Simulation summary

According to SCAN, ScGaB2N4 [P-42m] has a CBM effective mass of 1.08 m_0. According to LDA+U, TeTiO4 [Cmmm] has a CBM effective mass of 0.45 m_0.